Calculated properties

Y-Pt-Zn compound Y3PtZn2 (No. 164), (11-20) surface plane, slab thickness = 9.8 Å | LDA | mean density of states in a window of roughly ±0.2 eV centred on EF 0.731 states/eV per atom
Mg4BiSbP2O12 (No. 38) | r²SCAN (remark: doubtful) | mh* (harmonic average over directions) 2.885 m_e
Co2AgCu3 (P3m1) | PBEsol | enthalpy of formation 0.15 eV per atom
LiNb4O6 (lithium niobium oxide) (No. 47), neutral Nb vacancy (site 1 of 3), calculated in a cell of 33 atoms | r²SCAN | average outward relaxation of the first-neighbor shell around the defect 0.051 Å | maximum displacement of a host atom from its unrelaxed position 0.107 Å
stishovite (SiO2), Zn substitutional on Si, site fraction 1/8 | PET-OMat-S+D3(BJ) (machine-learned potential) | energy of substitution 8.06 eV
D019 WIr3, (0001) surface plane, slab thickness = 6.6 Å | PBEsol | surface energy σ 2.94 J m-2
Sn2O3 (tin oxide), Sb substitutional on Sn (6-fold site) in a sheet, site fraction 1/12 | WC (remark: doubtful) | EA 4.06 eV
La3Ga2Ge4 (lanthanum gallium germanide), (001)-oriented film, roughly 8 angstroms thick, using the ordered phase's crystallographic axes, outermost gallium atoms replaced by indium | HISS+SOC | work function φ 4.31 eV